Calculated properties

With RPBE on r2SCAN geometries, we obtain for amorphous Ir45Ta55 with one Ir atom replaced by Ga (mean over sites) (remark: not checked against measurements; a learned potential made the glass; only 2 sites gave a value; sites were chosen for an easy hop of the host's atom) a binding energy to a neighbouring Ir vacancy (positive if they attract) of -0.07 eV and a barrier to hop into a neighbouring Ir vacancy of 0.71 eV.